Calculated properties

Q: What does MN12-SX give for C6H6N2OTe2 (P21)?
A: The calculated smallest direct gap is 1.071 eV.

Q: What does r²SCAN+D3(BJ)+SOC give for C5H7Br2N5 (Pnma)?
A: The calculated smallest direct gap is 2.702 eV.

Task: estimate the HSE06 result for silver gallium sulfide (AgGaS2) (P3m1) (using the AgAlS2 cell parameters).
Answer: calculated smallest direct gap 2.158 eV, shear modulus (Hill average) 26.71 GPa, Young's modulus (Hill average) 72.93 GPa, elastic constant C11 130.9 GPa, elastic constant C12 68.23 GPa and elastic constant C13 55.94 GPa
In experiments on unstrained AgGaS2 (I-42d), the band gap is 2.75 eV (298 K), the shear modulus is 19 GPa and the Young's modulus is 52 GPa.

Task: estimate the r²SCAN result for sodium hexafluorotantalate (NaTaF6) (P42/mcm).
Answer: calculated smallest direct gap 6.853 eV

Task: estimate the HSE06 result for Ti3Pt3Ge2Si (Imm2).
Answer: calculated smallest direct gap 1.808 eV

Task: estimate the HSE06+D3(BJ) result for C4H5N2O3P (P21/c).
Answer: calculated smallest direct gap 4.219 eV

Task: estimate the r²SCAN+D3(BJ) result for AlSeCl (Pmmn) (pressure: 1.5 GPa).
Answer: calculated smallest direct gap 1.811 eV

Task: estimate the WC result for Ba4Sr3MgGe4 (Pm) (remark: doubtful: the gap is so narrow that the bands may be crossed or inverted).
Answer: calculated smallest direct gap 0.048 eV

Task: estimate the r²SCANh+SOC result for dibromogermane (GeH2Br2) (C2/m) (using the GeH2Cl2 cell parameters).
Answer: calculated smallest direct gap 3.428 eV

Task: estimate the PBEsol result for Mg3Zn3S2Se4 (P3m1).
Answer: calculated smallest direct gap 1.709 eV

Task: estimate the rVV10 result for CAl4F6O (R3m).
Answer: calculated smallest direct gap 2.495 eV

Q: What does GW (G₀W₀@PBE) give for MgHgBeS3 (P3m1)?
A: The calculated smallest direct gap is 2.135 eV.

Q: What does mTASK give for MgHg2Zn2S5 (C2221)?
A: The calculated smallest direct gap is 1.958 eV.

Q: What does HSE06 give for CaBi2HfO6 (P-6m2)?
A: The calculated smallest direct gap is 1.714 eV and the median energy of the optical transitions is 7.061 eV.

Q: What does HSE06 give for BeP2 (P21/c) (at 10 GPa)?
A: The calculated smallest direct gap is 1.685 eV.

Q: What does DD-RSH-CAM give for Hg2SiS4 (I-42m)?
A: The calculated smallest direct gap is 2.658 eV.

Task: estimate the HSE06 result for NaCdI3 (R-3) (+2% biaxial strain in the (0001) plane, other dimensions held).
Answer: calculated smallest direct gap 3.281 eV and hole mass (harmonic mean over directions) 1.111 m_e

Q: What does HSE06@PBE give for InGa3P2As2 (Cm)?
A: The calculated smallest direct gap is 1.431 eV.

Task: estimate the TM result for K4NiPdS4 (C2/m) (-3.6% biaxial strain in the (001) plane).
Answer: calculated smallest direct gap 1.171 eV

Task: estimate the rev-vdW-DF2 result for BiInSe2Te (R-3m).
Answer: calculated smallest direct gap 0.166 eV

Q: What does GLLB-SC give for TiSeO (P31)?
A: The calculated smallest direct gap is 2.478 eV.

Q: What does evGW0@r²SCAN give for Sr2ScIn3O8 (R-3m)?
A: The calculated smallest direct gap is 3.832 eV.

Q: What does evGW0@PBEsol give for ordered Mg0.4Zn0.6S (Imm2)?
A: The calculated smallest direct gap is 3.958 eV.

Q: What does PBEsol give for Na2BaSiSe4 (I-42m)?
A: The calculated smallest direct gap is 2.162 eV.

Q: What does r²SCAN give for La2ScLuO6 (Pm)?
A: The calculated smallest direct gap is 4.006 eV.

Q: What does r²SCAN+rVV10 give for CsTaI6 (C2/m)?
A: The calculated smallest direct gap is 1.366 eV.

Task: estimate the r²SCAN+D3(BJ) result for C16H24Cl2N2O4 (P-1) (-2% biaxial strain in the (001) plane).
Answer: calculated smallest direct gap 1.821 eV

Task: estimate the HSE06 result for CuGaSnSe4 (I-4) (ε_biax = +1% in the (001) plane).
Answer: calculated smallest direct gap 1.599 eV, energy relative to the unstrained cell 0.565 meV/atom and mean in-plane stress, positive in tension 0.442 GPa

Q: What does GW (G₀W₀@HSE06) give for Ag2ZnSnS4 (Ama2)?
A: The calculated smallest direct gap is 1.234 eV.

Task: estimate the HSE06 result for Fr3CsBrCl3 (Amm2).
Answer: calculated smallest direct gap 5.364 eV and median energy of the optical transitions 11.85 eV

Q: What does MN15-L give for NaLiSc2S4 (P3m1) (-4.5% biaxial strain in the (0001) plane)?
A: The calculated smallest direct gap is 2.800 eV.

Q: What does r²SCAN give for Ca4TiN4 (P-1)?
A: The calculated smallest direct gap is 2.037 eV.